First-principles data

Task: estimate the ωB97M-V//r2SCAN+rVV10 result for the reaction Ge2H6(g) → GeH3* + GeH3* (dissociative adsorption) at two top atoms that face each other across a trough (bare Si and bare Si) on hydrogen-passivated silicon (110) surface outside the reaction site (surface supercell of 1.25 nm²) (remark: not checked against measurements).
Answer: reaction energy (from the separated reactants to the product) -2.76 eV

Task: estimate the r2SCAN meta-GGA result for an O atom (bonded to 1 Ga and 3 Zn; 3.11 Å from the defect) at an O vacancy (charge +2; the missing O was bonded to 1 Ga and 3 Zn; nearest metals Zn at 2.3 Å, Zn at 2.4 Å, Zn at 2.5 Å, Ga at 3.1 Å and Zn at 3.4 Å) in amorphous gallium zinc oxide with an atomic Ga:Zn ratio of 1:5 (remark: not checked against measurements; a learned potential made the glass; includes a lasting rearrangement of the glass; without the cell's charged background, about 0.2 eV higher per unit of positive charge; with the core hole its sign may differ).
Answer: initial-state O 1s binding-energy shift (relative to its element's mean in the defect-free film) 0.43 eV and initial-state O 1s binding-energy shift (relative to the same atom without the defect) -0.21 eV

Q: What does r2SCAN+rVV10 give for the reaction MeOH → OMe* + H* (dissociative adsorption) on bare rutile TiO2(110) (1.15 nm² cell) (remark: sensitive to the slab's thickness)?
A: The zero-point correction to the activation barrier (from the adsorbed state) is -0.14 eV, the zero-point correction to the transition-state energy (relative to the separated reactants) is -0.06 eV, the zero-point correction to the adsorption energy before reaction is 0.08 eV and the zero-point correction to the reaction energy (from the separated reactants to the product) is 0.03 eV.

Q: What does RPBE//rev-vdW-DF2 give for the reaction SiHCl3* → SiHCl2* + Cl* on Co/Si-terminated CoSi(100) precovered with 4.3 PF3 per nm² (1.17 nm² cell) (remark: the saddle has no imaginary mode on a rigid slab; an earlier saddle may be higher; it binds differently on the clean surface)?
A: The energy of the transition state less that on the clean surface, both relative to the gas is 2.84 eV.

Q: What does r2SCAN+rVV10//rev-vdW-DF2 give for Ru(cyclo[CH₂CHCHCHCHCH]) adsorbed on the Ru(101̄5) surface pre-covered with O at 11.8 atoms per square nanometre (A = 1.35 nm²) (remark: the same calculation in rev-vdW-DF2 missed its lab check on clean surfaces; the layer rearranges into a higher form than its reference, and a lower one may exist; the search may have missed a lower arrangement of the layer)?
A: The formation energy (against Ru(s), CH4(g) and H2(g)) is 6.24 eV.

Task: estimate the r2SCAN on HSE06 geometries result for substitutional iridium on the silicon site (Ir_Si) in 4H-SiC (P6₃mc) (4H polytype, charge -1, spin 1, on the hexagonal site of Si, about Cs symmetry, nucleus: C with 4 Si at 1.88 to 1.90 Å, 4.75 Å from the atom with the most spin) (remark: the ground state is unsure; in a test radical the isotropic part was over 25% off the all-electron value).
Answer: isotropic ¹³C hyperfine coupling a 11.3 MHz and axial ¹³C hyperfine coupling b (A∥ = a + 2b) 1.06 MHz

Q: What does r2SCAN+rVV10 give for a wurtzite-phase ZnO(0001) layer between two copper (111) contacts held at the same potential (single-domain slab with 8 cation planes, fcc copper strained to fit it, atomically abrupt interfaces, plane 1 at the tail end of the polarization vector) (remark: not checked against measurements)?
A: The density of states at the Fermi level in cation plane 1 is 0.013 per eV per cation, the density of states at the Fermi level in cation plane 2 is 0.0028 per eV per cation, the density of states at the Fermi level in cation plane 3 is 0.0011 per eV per cation, the density of states at the Fermi level in cation plane 4 is 0.00048 per eV per cation, the density of states at the Fermi level in cation plane 5 is 0.00034 per eV per cation and the density of states at the Fermi level in cation plane 6 is 0.0014 per eV per cation.

Q: What does HSE06 hybrid DFT give for a Si atom (bonded to 1 O at 1.64 Å, 1 N at 1.82 Å and 2 Si at 2.43 to 2.47 Å; bonded to the added N; 0.8 Å into the Si0.75Ge0.25 from the interface) at a Si dangling bond (backed by three Si, a centre of the Pb family) with N in place of the Si (charge 0; 1.2 Å into the Si0.75Ge0.25 from the interface) in a stack of SiO₂ on the (110) surface of Si₀.₇₅Ge₀.₂₅ constrained in plane to the silicon lattice (remark: one small model of the interface)?
A: The intrinsic-atomic-orbital (IAO) charge of Si (ground state) is 0.92 e.

Q: What does rev-vdW-DF2//r2SCAN+rVV10 give for the reaction O-AlMeCl* + O → O-AlCl(CH2)* + OH (hydrogen abstraction by a radical; following O-H* + AlMe2Cl → O-AlMeCl* + CH4; the grafted Al is bonded to one O and two OH of the surface) on hydroxylated α-Al₂O₃(0001) with 15.3 bridging OH per nm² (simulation cell of area 1.37 nm²) (remark: not checked against measurements; no other adsorption site was searched)?
A: The adsorption energy before reaction (negative if bound) is -0.75 eV.

Task: estimate the rev-vdW-DF2 result for the reaction Rh(acac)(cod)* + H* → Rh(cod)* + Hacac* on Rh(111) precovered with 5.1 H per nm² (1.57 nm² cell, Hacac: acetylacetone (enol), acac: acetylacetonate, cod: 1,5-cyclooctadiene) (remark: this method missed its lab check on clean surfaces' barriers; a lower path, on which other bonds change too, may exist; the clean surface's value is doubtful; the clean surface's cell may differ in width).
Answer: energy of the transition state less that on the clean surface, both relative to the gas -0.18 eV

Q: What does LC-ωPBE-D3(BJ)/SMD//B3LYP-D4 with no outer waters give for the aqueous conversion of [Ru(C3H2O4)2(OH)(H2O)]²⁻ (octahedral, doublet, ligand bound by 4 carboxyl O) to [Ru(C3H2O4)2(OH)(H2O)2]²⁻ (octahedral, doublet, ligand bound by 3 carboxyl O) (balanced by liquid water; ligand, in any protonation state: malonate) (remark: not checked against measurements)?
A: The standard Gibbs energy change at 25 °C is 30.0 kJ/mol.

Task: estimate the transition-state theory on RPBE//r2SCAN+rVV10 result for the etch step CF4(g) → CF3 (near the surface, with no covalent bond to it) + F (on 1 Cu), with the surface's Cu-Cu and Cu-Cu formed (CF4 breaking its C-F bond) on pristine Cu₂O(111) (in-plane cell area of 1.24 nm²) (remark: not checked against measurements; the surface is metastable, as it has a lower form).
Answer: log10 of the rate of crossing the barrier in s⁻¹ (from the gas at 1 Torr, per free site, 25 °C) -25.3, log10 of the rate of crossing the barrier in s⁻¹ (from the gas at 1 Torr, per free site, 250 °C) -12.5 and log10 of the rate of crossing the barrier in s⁻¹ (from the gas at 1 Torr, per free site, 600 °C) -5.4

Q: What does HSE06 hybrid DFT give for the hydrogen-titanium pair (Hᵢ–Ti_Ga) in monoclinic Ga₂O₃ (charge +1, spin 1/2, on the Ga site with 6 O at a mean 2.00 Å, about C1 symmetry, nucleus: Ga with 6 O at 1.92 to 2.13 Å, 3.19 Å from the atom with the most spin) (remark: the isotropic part lacks core polarization)?
A: The isotropic ⁶⁹Ga hyperfine coupling a is 50.3 MHz and the axial ⁶⁹Ga hyperfine coupling b (A∥ = a + 2b) is 0.85 MHz.

Task: estimate the HSE06 on r2SCAN geometries result for an O atom (bonded to 3 In; 3.96 Å from the defect) at an O vacancy (charge 0; the missing O was bonded to 3 Ga; nearest metals Ga at 1.4 Å, Ga at 1.7 Å, Ga at 2.0 Å, Ga at 3.3 Å and Ga at 3.7 Å) in amorphous mixed oxide of indium, gallium and zinc in the atomic proportions 1:4:1 (remark: such values missed their lab check; a learned potential made the glass; includes a lasting rearrangement of the glass).
Answer: quadrupole coupling C_Q of ¹⁷O 5.22 MHz

Q: What does DD-PBE0 on HSE06 geometries give for the lanthanum-lanthanum pair (La_Zr–La_Zr) in HfZrO₄ (Pc) (polar orthorhombic phase, Hf and Zr in alternate (001) planes, charge -1, spin 1/2, about C1 symmetry, nucleus: O with 1 O at 2.06 Å, 1 Hf at 2.08 Å, 1 Zr at 2.12 Å and 1 La at 2.30 Å, with the most spin) (remark: this charge is never the stable one)?
A: The isotropic ¹⁷O hyperfine coupling a is -56.8 MHz, the axial ¹⁷O hyperfine coupling b (A∥ = a + 2b) is -84.6 MHz, the quadrupole coupling eQVzz/h of ¹⁷O is -8.55 MHz and the net spin on the atom (in its Voronoi cell) is 0.511 electrons.

Task: estimate the rev-vdW-DF2 result for the band of the symmetric In-O stretch of OH bonded to three In (mixed with the In-O stretch of OH bonded to Hf and In; one mode per cell) at the reacting site after the step O-H* + HfCl4 → O-HfCl3* + HCl on hydroxylated bixbyite In₂O₃(111) slab carrying 3.4 bridge-bonded OH per nm² (simulation cell of 1.8 nm²) (remark: not checked against measurements; noisy force constants; the product may have lower forms; less sure, as it couples to atoms that were held).
Answer: infrared intensity (per cell, field normal to the surface) 4.3 km/mol